Simulation summary

- Pt17Ge9 (Cm), (110) surface: r²SCAN surface formation energy 1.14 J m-2
- IrBe3 (P6_3/mmc), (10-10) facet: r²SCAN surface formation energy 1.61 J m-2
- La2Pd4Zn3 (Cmce): r²SCAN volumetric mass density 8.78 g/cm^3, formation energy with respect to competing phases 6 meV per atom, cohesive energy (E_coh) 3.92 eV atom⁻¹, D(E_F) 0.38 per eV per atom
- PdAl3F12 (P-1), (1-11) facet: r²SCAN surface formation energy 0.78 J m-2